* Ru(0001) surface covered by disordered RuO2 with 3.8 OH/nm² (Ru native-oxide model), reaction Ru(EtCp)2 → C14H17Ru* + H* (by C-H scission; Ru(EtCp)2 = bis(ethylcyclopentadienyl)ruthenium) at a full inhibitor layer of butylphosphonic acid (bound by BuPO3H2 + OH* → PC4H10O3* + H2O; 3.8 per nm²), 1.57 nm² cell: r2SCAN+rVV10 (remark: one patch of a glass that a learned potential made) transition-state H–O distance (reacting atoms) 1.34 Å, transition-state C–H distance (reacting atoms) 2.06 Å, transition-state C–Ru distance (reacting atoms) 2.05 Å